Within PBEsol+DMFT, the neutral Al(Ga) defect in ordered TiMnRhGa0.5Al0.5 (P-4m2) (32-atom supercell) is found to have a largest long-lived d-shell local moment in the paramagnetic state of 1.552 μB and a largest instantaneous d-electron local moment of 2.358 μB.
Within PBEsol+DMFT, HoMn2Si2 (I4/mmm) is found to have a largest long-lived d-shell local moment in the paramagnetic state of 1.787 μB and a largest instantaneous d-electron local moment of 2.522 μB.
VCrFe2 (F-43m) was studied in PBEsol+DMFT, where its largest long-lived d-shell local moment in the paramagnetic state equals 1.348 μB and its largest instantaneous d-electron local moment equals 2.136 μB.
Within PBEsol+DMFT, HfFeAuSi2 (I-4m2) is found to have a largest long-lived d-shell local moment in the paramagnetic state of 0.713 μB, a largest instantaneous d-electron local moment of 1.778 μB and a QP mass enhancement of 1.697.
The neutral v(Mn) defect in MgMnSn4 (Fmmm) (24-atom supercell) was studied in PBEsol+DMFT, where its largest long-lived d-shell local moment in the paramagnetic state equals 2.773 μB and its largest instantaneous d-electron local moment equals 3.153 μB.
Within PBEsol+DMFT, Be substituting for Ru in hcp Ru (P63/mmc) (1 in 36) is found to have a largest long-lived d-shell local moment in the paramagnetic state of 0.108 μB and a largest instantaneous d-electron local moment of 1.586 μB.
The Zn(Ni) defect (site 1 of 2) in Pt5Ni3 (P4/mmm) (with 16.7% zinc) was studied in PBEsol+DMFT, where its largest long-lived d-shell local moment in the paramagnetic state equals 0.369 μB and its largest instantaneous d-electron local moment equals 1.075 μB.
The (001) facet of NaRuPb2O6 (P2_1/c) (4.0 Å thick layer) was studied in PBEsol+DMFT, where its largest long-lived d-shell local moment in the paramagnetic state equals 0.643 μB and its largest instantaneous d-electron local moment equals 1.730 μB.
Within PBEsol+DMFT, the (001) facet of Fe3Si4 (C2/m) (4.4 Å thick layer) is found to have a largest long-lived d-shell local moment in the paramagnetic state of 0.888 μB, a largest instantaneous d-electron local moment of 1.858 μB and a QP mass enhancement of 2.411.
GaVO4 (Pnc2) was studied in PBEsol+DMFT, where its largest long-lived d-shell local moment in the paramagnetic state equals 0.052 μB and its largest instantaneous d-electron local moment equals 1.456 μB.
Within PBEsol+DMFT, RuRh (P-3m1) is found to have a largest long-lived d-shell local moment in the paramagnetic state of 0.122 μB, a largest instantaneous d-electron local moment of 1.603 μB and a QP mass enhancement of 1.201.
Within PBEsol+DMFT, Ca2MnGaO5 (Cm) is found to have a largest long-lived d-shell local moment in the paramagnetic state of 3.867 μB and a largest instantaneous d-electron local moment of 3.952 μB.
RbAg2FeV2O8 (P-3) was studied in PBEsol+DMFT (remark: not the ground state), where its largest long-lived d-shell local moment in the paramagnetic state equals 4.658 μB and its largest instantaneous d-electron local moment equals 4.693 μB.
Within PBEsol+DMFT, a Re dopant on a Sn site in L12 Ni3Sn (1 of 8 replaced) is found to have a largest long-lived d-shell local moment in the paramagnetic state of 0.074 μB and a largest instantaneous d-electron local moment of 1.005 μB.
Within PBEsol+DMFT, CoTe2 (C2/m) is found to have a largest long-lived d-shell local moment in the paramagnetic state of 0.196 μB, a largest instantaneous d-electron local moment of 1.371 μB and a QP mass enhancement of 1.317.
The (100) facet of CoTi2S4 (C2/m) (11.0 Å thick layer) was studied in PBEsol+DMFT, where its largest long-lived d-shell local moment in the paramagnetic state equals 0.538 μB, its largest instantaneous d-electron local moment equals 1.601 μB and its QP mass enhancement equals 1.506.
Within PBEsol+DMFT, GdTiO3 (Pnma) is found to have a largest long-lived d-shell local moment in the paramagnetic state of 0.665 μB, a largest instantaneous d-electron local moment of 1.349 μB and a QP mass enhancement of 2.727.
Re substituting for Mn in VMn2Al5 (I4/mmm) (1 in 8) was studied in PBEsol+DMFT, where its largest long-lived d-shell local moment in the paramagnetic state equals 2.427 μB and its largest instantaneous d-electron local moment equals 2.845 μB.
HfTi2Te6 (P-31m) was studied in PBEsol+DMFT, where its largest long-lived d-shell local moment in the paramagnetic state equals 0.116 μB, its largest instantaneous d-electron local moment equals 1.533 μB and its QP mass enhancement equals 1.128.
Within PBEsol+DMFT, the neutral Au(Zr) defect in Zr3Rh2AuAl3 (P-62m) (27-atom supercell) is found to have a largest long-lived d-shell local moment in the paramagnetic state of 0.053 μB and a largest instantaneous d-electron local moment of 1.222 μB.
Ti6Co5Cu (Immm) was studied in PBEsol+DMFT, where its largest long-lived d-shell local moment in the paramagnetic state equals 0.455 μB, its largest instantaneous d-electron local moment equals 1.637 μB and its QP mass enhancement equals 1.520.
Within PBEsol+DMFT, Cu2AlFeS4 (I-4) is found to have a largest long-lived d-shell local moment in the paramagnetic state of 3.274 μB and a largest instantaneous d-electron local moment of 3.368 μB.
A thin film exposing the (100) face of Cu8Al (slab thickness ca. 8 Å, Miller indices {110} in the underlying cubic lattice, Ni substitution at the outermost Cu positions) was studied in PBEsol+DMFT, where its largest long-lived d-shell local moment in the paramagnetic state equals 0.551 μB, its largest instantaneous d-electron local moment equals 1.002 μB and its QP mass enhancement equals 1.917.
A neutral Ni vacancy in MgNi2O4 (Cmcm) (42-atom cell) was studied in PBEsol+DMFT, where its largest long-lived d-shell local moment in the paramagnetic state equals 1.464 μB and its largest instantaneous d-electron local moment equals 1.674 μB.